Calculated properties

- PbMg$_7$Ge$_4$ [Imm2, orthorhombic], intermediate defect pair: LAK (remark: doubtful: it includes the strain energy of another functional's geometry) interaction energy of the pair (negative for attraction) -0.820 eV
- Ta3Re3S11Cl [P1], close pair: HSE06+D3(BJ) (remark: doubtful: it includes the strain energy of another functional's geometry) interaction energy of the pair (negative for attraction) 0.497 eV